r²SCAN+rVV10 gives ZrNbGa2Al4 (space group P4mm) an interfacial adhesion work W_adh with Al(001) at the r²SCAN+rVV10 level of 3.69 J/m^2.

r²SCAN+rVV10 gives the Os(0001)/TiN(001) interface an interface separation energy of 2.74 J/m^2, a W_adh (upper limit 2 × metal surface energy) of 2.74 J/m^2, a contact angle (CA) of 104 ° and an interfacial separation of 2.28 Å.

HSE06 + SOC gives Si0.8125Ge0.1875/Si0.4375Ge0.4375Sn0.125 on Si(110) a theoretical energy gap of Si0.8125Ge0.1875 of 0.955 eV.

r²SCAN gives Sc3MnO (space group #221) a compression modulus of 98 GPa.